Simulation summary

DFT-PBEsol run on ScCo4Au in F-43m, neutral antisite cobalt on the scandium sublattice, supercell of 24 atoms finished: average DOS within approximately ±0.4 eV of the Fermi level = 1.253 states/eV per atom, spin polarisation in the vicinity of the Fermi level = -70.60 %, total spin magnetic moment of the cell = 25.94 μ_B, maximum spin magnetic moment on a single atom = 1.857 μ_B
DFT-r2SCAN run on FeIr7 in Fm-3m finished: average DOS within approximately ±0.4 eV of the Fermi level = 0.827 states/eV per atom, maximum spin magnetic moment on a single atom = 3.403 μ_B
DFT-HSE06 run on Y5Sc3 in P4mm, neutral scandium interstitial, supercell of 32 atoms finished: average DOS within approximately ±0.4 eV of the Fermi level = 1.280 states/eV per atom
DFT-HSE06 run on Rh6CrReAs8 in Cm finished: average DOS within approximately ±0.4 eV of the Fermi level = 0.272 states/eV per atom, spin polarisation in the vicinity of the Fermi level = -20.22 %, maximum spin magnetic moment on a single atom = 2.809 μ_B
DFT-PBEsol run on Ti2GaN in P6_3/mmc, substitutional germanium on the gallium site, 1 in every 8 substituted finished: average DOS within approximately ±0.4 eV of the Fermi level = 0.433 states/eV per atom
DFT-PBEsol run on HfZr2TaN4 in P3m1, neutral hafnium vacancy, supercell of 32 atoms finished: average DOS within approximately ±0.4 eV of the Fermi level = 0.243 states/eV per atom
optB88-vdW run on Cu3AlS4 in I-42m, substitutional tellurium on the sulfur site, 1 in every 16 substituted finished: average DOS within approximately ±0.4 eV of the Fermi level = 0.613 states/eV per atom
BLYP run on Pt2Ge in P31m, substitutional gold on the platinum site (11-fold site), 1 in every 18 substituted finished: average DOS within approximately ±0.4 eV of the Fermi level = 0.183 states/eV per atom
BLYP run on Ca2RuNiGe2 in P-4m2 finished: average DOS within approximately ±0.4 eV of the Fermi level = 0.652 states/eV per atom
HISS run on La3IrAu in Cmcm finished: average DOS within approximately ±0.4 eV of the Fermi level = 0.701 states/eV per atom
DFT (LDA) run on ordered W0.5Mo0.5 in P4/nmm finished: average DOS within approximately ±0.4 eV of the Fermi level = 0.596 states/eV per atom
DFT-PBEsol run on MoSi2-type Ti2Pd, substitutional yttrium on the titanium site, 1 in every 18 substituted finished: average DOS within approximately ±0.4 eV of the Fermi level = 0.804 states/eV per atom
DFT-PBEsol run on MgZr2As2 in P4/mbm finished: average DOS within approximately ±0.4 eV of the Fermi level = 0.557 states/eV per atom
PBEsol+SOC run on B2 NiAl, substitutional iridium on the aluminum site, 1 in every 16 substituted finished: average DOS within approximately ±0.4 eV of the Fermi level = 0.454 states/eV per atom
optB88-vdW run on La2FeIr3P4 in P-4m2, substitutional ruthenium on the iron site, 1 in every 4 substituted finished: average DOS within approximately ±0.4 eV of the Fermi level = 0.494 states/eV per atom
OFR2 run on SrMg2SnSi in I4mm, substitutional antimony on the tin site, 1 in every 5 substituted finished: average DOS within approximately ±0.4 eV of the Fermi level = 0.338 states/eV per atom
DFT-HSE06 run on RhPt2Bi4 in C2/m, neutral antisite rhodium on the bismuth sublattice (5-fold site), supercell of 28 atoms finished: average DOS within approximately ±0.4 eV of the Fermi level = 0.446 states/eV per atom
BEEF-vdW run on HfZr2W3N6 in P3 finished: average DOS within approximately ±0.4 eV of the Fermi level = 0.178 states/eV per atom, formation energy referenced to the P-6 phases of HfWN2 and ZrWN2 = 0.013 meV atom⁻¹
HISS run on ordered Hf0.5Zr0.5NbSn in I4mm finished: average DOS within approximately ±0.4 eV of the Fermi level = 0.406 states/eV per atom
DFT-HSE06 run on Ba3CaSr4Cd8 in R3m finished: average DOS within approximately ±0.4 eV of the Fermi level = 0.741 states/eV per atom, formation energy referenced to the R3m phases of BaSrCd2 and CaSrCd2 = 3.737 meV atom⁻¹
DFT-r2SCAN run on hcp Ru in P6_3/mmc finished: average DOS within approximately ±0.4 eV of the Fermi level = 0.794 states/eV per atom
vdW-DF3-opt2 run on Mg2PtGaO6 in R3, neutral oxygen vacancy (site 1 of 2), supercell of 40 atoms finished: average DOS within approximately ±0.4 eV of the Fermi level = 0.397 states/eV per atom
DFT (LDA) run on Au2AgZn4 in C2/m finished: average DOS within approximately ±0.4 eV of the Fermi level = 0.260 states/eV per atom
DFT-HSE06 run on Pd8As2P in P-1, neutral palladium vacancy (11-fold site), supercell of 33 atoms finished: average DOS within approximately ±0.4 eV of the Fermi level = 0.263 states/eV per atom